LAK on r2SCAN geometries predicts that an In atom (bonded to 5 O at 2.09 to 2.18 Å) in amorphous InGaZnO_x (In/Ga/Zn molar ratio 3/1/1) (quenched structure 3, no defects) (remark: such values missed their lab check, which had only other elements; a learned potential made the glass) has a quadrupole coupling C_Q of ¹¹⁵In of 138 MHz.
ωB97M-V//ωB97X-D3(BJ) predicts that the gas-phase ion-pair formation e⁻ + HfMe3 → HfMe2⁺ + CH3⁻ + e⁻ (remark: not checked against measurements) has a thermochemical threshold energy at 0 K of 9.45 eV.
r2SCAN+rVV10 predicts that the reaction Si-Si + H2 → Si-H + H-Si of one molecule with one Si-Si bond in amorphous H<sub>12</sub>Si<sub>108</sub> (a-Si:H, 10 at.% H) (at one 2.37 Å bond picked for a low transition state, with the attacked Si bonded to 4 Si, and the leaving Si to 4 Si at angles of 84°, 121° and 131° to the bond, with the molecule beside it, before it reacts) (remark: a learned potential made the glass) has a Bader charge of the attacked Si of 0.01 e, a Bader charge of the leaving Si of 0.05 e, a Bader charge of the molecule's attacking H of -0.06 e and a Bader charge of the transferred H of -0.01 e.
r2SCAN predicts that a Ga atom (bonded to 5 O; 2.51 Å from the defect) at interstitial H (charge -1; as a hydroxyl; nearest metals Ga at 2.4 Å, Ga at 2.5 Å, Ga at 2.5 Å, Ga at 2.6 Å and Ga at 2.9 Å) in a-Ga<sub>2</sub>O<sub>3</sub> (remark: such values missed their lab check; a learned potential made the glass; metals trap two of the electrons, and in HSE06 such forms are almost never as stable as charge +1) has a quadrupole coupling C_Q of ⁷¹Ga of 6.9 MHz and a field-gradient asymmetry η of 0.56.
ωB97M-V without VV10//ωB97X-D3(BJ) predicts that gaseous Ir(O2CH)2 (name: bis(formato)iridium) (remark: not checked against measurements) has a mean static electronic polarizability of 10.3 Å³.
r2SCAN ΔSCF on r2SCAN+rVV10 geometries gives a C atom (in CH3; bonded to 3 H, and to Al of the surface; one of 2 alike) of reacted InMe3 (split into CH3In (on N) and 2 × CH3 (on Al)) on bare, unpassivated (10-10) AlN (1.08 nm⁻² coverage) (remark: its lab check passed, but had no case like this; other products may be lower) a core-level C 1s binding energy (from the vacuum level of the adsorbate-free surface, calibrated to one measured line) of 288.17 eV.
harmonic transition-state theory on optB88-vdW//rev-vdW-DF2 gives CH<sub>3</sub>C(C)C(C)CH<sub>2</sub>(a) → CH<sub>2</sub>C(C)C(C)CH<sub>2</sub>(a) + H(a) on the Ru(0001) facet (remark: the same calculation in rev-vdW-DF2 missed its lab check on barriers) a log10 of the forward rate constant in s⁻¹ (200 °C) of 3.7, a log10 of the forward rate constant in s⁻¹ (300 °C) of 5.3, a log10 of the forward rate constant in s⁻¹ (400 °C) of 6.4 and a log10 of the backward rate constant in s⁻¹ (300 °C, per site at unit coverages) of 5.5.
detailed balance with unit sticking on r2SCAN+rVV10//rev-vdW-DF2 predicts that CH<sub>3</sub>CH<sub>2</sub>CH<sub>2</sub>CH<sub>3</sub> adsorbed on Al<sub>3</sub>Sc(111) exposing both Al and Sc atoms (remark: the same calculation in rev-vdW-DF2 missed its lab check on binding energies) has a log10 of the desorption rate constant in s⁻¹ (200 °C) of 11.6, a log10 of the desorption rate constant in s⁻¹ (300 °C) of 12.2 and a log10 of the desorption rate constant in s⁻¹ (400 °C) of 12.6.
transition-state theory on HSE06-D3(BJ)//r2SCAN+rVV10 predicts that the reaction O-Si(OEt)3* + H2O → O-Si(OH)(OEt)2* + EtOH (co-reactant's ligand exchange; following O-H* + Si(OEt)4 → O-Si(OEt)3* + EtOH; the grafted Si is bonded to one O of the surface) on non-crystalline InGaZnO<sub>4</sub> with 6.9 surface OH per nm² (slab model with a 1.16 nm² lateral cell) (remark: r2SCAN+rVV10 missed its lab check on barriers; one patch of a glass that a learned potential made; the barrier may be largely the molecule's release from another site) has a log10 of the rate of crossing the barrier in s⁻¹ (from the gas at 1 Torr, per free site, 100 °C) of -5.3, a log10 of the rate of crossing the barrier in s⁻¹ (from the gas at 1 Torr, per free site, 200 °C) of -4.1, a log10 of the rate of crossing the barrier in s⁻¹ (from the gas at 1 Torr, per free site, 300 °C) of -3.2, a log10 of the rate of crossing the barrier in s⁻¹ (from the gas at 1 Torr, per free site, 400 °C) of -2.6, a log10 of the rate constant of crossing the barrier in s⁻¹ (from the adsorbed state, 100 °C) of -4.9 and a log10 of the rate constant of crossing the barrier in s⁻¹ (from the adsorbed state, 200 °C) of -1.3.
RPBE//r2SCAN+rVV10 predicts that the reaction Al(NMe3)2* + 3 F* → AlF3(NMe3)2(g) at the added Al atom (originally bonded to 5 F) on α-AlF<sub>3</sub>(01-12) with a single AlF<sub>3</sub> ad-unit (periodic surface cell, 1.92 nm² in area) (remark: not checked against measurements; a state may be metastable) has a desorption energy of the etch product of 0.41 eV.
rev-vdW-DF2 predicts that the surface reaction MoOCl<sub>4</sub>_ads + H_ads → MoOCl<sub>3</sub>_ads + HCl_ads on Si-terminated tetragonal MoSi<sub>2</sub>(112) (remark: this method puts whole depositions too far uphill; the surface itself rearranges) has a reaction energy (each species adsorbed separately) of 0.39 eV.
harmonic transition-state theory on rev-vdW-DF2 gives the step with initial state cyclo[C(CH<sub>2</sub>CH<sub>3</sub>)(O)CHCHCHCH]* and final state CH<sub>3</sub>CH<sub>2</sub>C(O)CHCHCHCH* on Mo (110) (remark: this method missed its lab check on barriers) a log10 of the forward rate constant in s⁻¹ (200 °C) of 7.0, a log10 of the forward rate constant in s⁻¹ (300 °C) of 8.0, a log10 of the forward rate constant in s⁻¹ (400 °C) of 8.7 and a log10 of the backward rate constant in s⁻¹ (300 °C) of 3.4.
r2SCAN-D4//PBE0-D3(BJ) gives the gas-phase reaction InF3(PMe3) → InF3 + PMe3 (remark: this method missed its lab check) a bond dissociation enthalpy at 298 K of 158.6 kJ/mol.
ωB97M-V/SMD//B3LYP-D4 gives the aqueous oxidation of the Si-Ge bond of SiH(GeH3)2-GeH3 (a cluster model of SiGe) by H2O2 (3 further explicit waters, etchant at 1 mol/L, one-step oxidation) (remark: this method missed its lab check; ωB97M-V's barriers for Ge and SiGe are far above those from measured etch rates) a Gibbs energy barrier at 25 °C (largest rise from the reactants or any minimum reached first) of 146.0 kJ/mol, a log10 of the Eyring rate per bond in s⁻¹ (25 °C, 1 mol/L of etchant) of -12.8 and a log10 of the second-order Eyring rate constant per bond in L mol⁻¹ s⁻¹ (25 °C, dilute limit) of -12.8.
RPBE//rev-vdW-DF2 gives *AlHBr → *AlH + *Br on Al<sub>3</sub>Ta(110) (Al-terminated) an activation barrier from the adsorbed reactant of 0.58 eV.
transition-state theory on PBE0-D3(BJ) on r2SCAN+rVV10 geometries gives one NH3 molecule in regular-density glassy SiO<sub>2</sub> (structure created by bond switching) (remark: not checked against measurements; the glass is a bond-switching model; uncertain by an order of magnitude or more; a real film may be far more permeable; in some cells a lower path may be missing) a log10 of the permeability in mol/(m s Pa) (dilute gas, 200 °C, median over 5 cells) of -21.4, a log10 of the permeability in mol/(m s Pa) (dilute gas, 400 °C, median over 5 cells) of -19.7 and a log10 of the permeability in mol/(m s Pa) (dilute gas, 900 °C, median over 5 cells) of -17.8.